DFT results

- hexagonal Ba₃Fe₂WO₉ (No. 186): PBEsol+DMFT at 600 K with no U on the anions E(α = 5 μm⁻¹) in DMFT (insulator) 3.3 eV, α_DMFT(λ = 633 nm) 2.4 per μm, reflectivity at 633 nm (DMFT) 17 %, energy gap of the paramagnetic state in the DFT+DMFT calculation of optical properties 1.5 eV, DMFT-calculated solar absorptivity of the insulator at a film thickness of 200 nm 24 %
- orthorhombic MgV₂O₅ (No. 63): r2SCAN+DMFT at 600 K with no U on the anions E(α = 5 μm⁻¹) in DMFT (insulator) 1.9 eV, α_sol (200 nm film, DMFT) 36 %, α_DMFT(λ = 633 nm) 6.3 per μm, reflectivity at 633 nm (DMFT) 14 %
- orthorhombic SrV₃O₇ (No. 59): r2SCAN+DMFT at 600 K with no U on the anions E(α = 5 μm⁻¹) in DMFT (insulator) 2.0 eV, α_sol (200 nm film, DMFT) 37.8 %, α_DMFT(λ = 633 nm) 4.8 per μm, reflectivity at 633 nm (DMFT) 14 %, energy gap of the paramagnetic state in the DFT+DMFT calculation of optical properties 1.4 eV
- monoclinic ZnNiSi₂O₆ (No. 15): r2SCAN+DMFT at 600 K with no U on the anions E(α = 5 μm⁻¹) in DMFT (insulator) 5.6 eV, DMFT-calculated solar absorptivity of the insulator at a film thickness of 200 nm 0.00 %, α_DMFT(λ = 633 nm) 0.0 per μm, reflectivity at 633 nm (DMFT) 7 %, energy gap of the paramagnetic state in the DFT+DMFT calculation of optical properties 3.8 eV
- wolframite-type MnMoO₄: PBEsol+DMFT at 600 K with no U on the anions E(α = 5 μm⁻¹) in DMFT (insulator) 2.1 eV, α_DMFT(λ = 633 nm) 2.4 per μm, reflectivity at 633 nm (DMFT) 26 %, energy gap of the paramagnetic state in the DFT+DMFT calculation of optical properties 1.8 eV, DMFT-calculated solar absorptivity of the insulator at a film thickness of 200 nm 35 %
- NiTeO3 (Pnma): r2SCAN+DMFT at 600 K with no U on the anions E(α = 5 μm⁻¹) in DMFT (insulator) 3.7 eV, DMFT-calculated solar absorptivity of the insulator at a film thickness of 200 nm 1 %, α_DMFT(λ = 633 nm) 0.0 per μm, reflectivity at 633 nm (DMFT) 17 %, energy gap of the paramagnetic state in the DFT+DMFT calculation of optical properties 3.4 eV
- monoclinic La₅V₂O₁₂ (No. 5): r2SCAN+DMFT at 600 K with no U on the anions E(α = 5 μm⁻¹) in DMFT (insulator) 3.2 eV, DMFT-calculated solar absorptivity of the insulator at a film thickness of 200 nm 13 %, α_DMFT(λ = 633 nm) 0.1 per μm, reflectivity at 633 nm (DMFT) 15 %
- trigonal Mn₃Se₂S₄ (No. 156): r2SCAN+DMFT at 600 K with no U on the anions E(α = 5 μm⁻¹) in DMFT (insulator) 0.7 eV, DMFT-calculated solar absorptivity of the insulator at a film thickness of 200 nm 93 %, α_DMFT(λ = 633 nm) 30.8 per μm, reflectivity at 633 nm (DMFT) 38 %
- monoclinic ZrVO₄ (No. 13): r2SCAN+DMFT at 600 K with no U on the anions E(α = 5 μm⁻¹) in DMFT (insulator) 3.2 eV, α_sol (200 nm film, DMFT) 37 %, α_DMFT(λ = 633 nm) 2.6 per μm, reflectivity at 633 nm (DMFT) 19 %
- VP2O7 (P21): r2SCAN+DMFT at 600 K with no U on the anions E(α = 5 μm⁻¹) in DMFT (insulator) 2.8 eV, DMFT-calculated solar absorptivity of the insulator at a film thickness of 200 nm 17 %, α_DMFT(λ = 633 nm) 0.2 per μm, reflectivity at 633 nm (DMFT) 10 %
- spinel CoFe₂O₄ (No. 227): PBEsol+DMFT at 600 K with no U on the anions E(α = 5 μm⁻¹) in DMFT (insulator) 3.5 eV, α_DMFT(λ = 633 nm) 0.0 per μm, reflectivity at 633 nm (DMFT) 10 %, energy gap of the paramagnetic state in the DFT+DMFT calculation of optical properties 2.9 eV, DMFT-calculated solar absorptivity of the insulator at a film thickness of 200 nm 3 %
- Fe2(SO4)3 (R-3): PBEsol+DMFT at 600 K with no U on the anions E(α = 5 μm⁻¹) in DMFT (insulator) 4.9 eV, α_DMFT(λ = 633 nm) 0.0 per μm, reflectivity at 633 nm (DMFT) 6 %, energy gap of the paramagnetic state in the DFT+DMFT calculation of optical properties 4.3 eV, α_sol (200 nm film, DMFT) 0.0 %